compound, space group, system, theory, remark, result
NaI3O8, P-4, -, M08-SO, -, calculated largest Eg near the Fermi energy 7.666 eV; calculated gap between the highest occupied and lowest unoccupied levels 7.666 eV
Ba3In2Sb4 (barium indium antimonide), C2/m, -, r²SCAN, -, V/N 37.2 Å³/atom
GaAl2PSb2, Cm, "S_P center, 1/6 substitution", HSE, -, calculated largest Eg near the Fermi energy 1.175 eV; calculated gap between the highest occupied and lowest unoccupied levels 0.000 eV
wolframite-type InVO4, P2/c, "W_V center, 1/4 substitution", HSE, doubtful: it includes the strain energy of another functional's geometry, energy of substitution 0.39 eV
MoFe2Al intermetallic, Fm-3m, -, PBEsol+SOC, not the ground state, total magnetic moment per atom 0.20 μB/atom
VPt3S8 (vanadium platinum sulfide), P-3m1, "Nb_Pt center (site 1 of 2), 1/9 substitution", r²SCAN, "doubtful: the run may have ended in a false, metastable or unconverged electronic or spin state", spin polarisation near the Fermi level 29.32 %; net spin magnetisation per cell 2.431 μ_B
AuAlSeS, Cm, -, r2SCAN+SOC, -, "energy of mixing ΔE_mix (reference states: AuAlS2 and AuAlSe2, both in space group R-3m) 6.484 meV/atom"
Pb4SnS5 (lead tin sulfide), R-3m, "(11-20) facet, 6.2 Å thin film", HSE, -, electron affinity χ 3.65 eV